Simulation summary

According to LDA, IrSn2Pb2 (Pnc2) (remark: doubtful: it includes the strain energy of another functional's geometry) has an enthalpy of mixing ΔH_mix from the P4/nbm end members IrSn4 and IrPb4 of 13.68 meV per atom.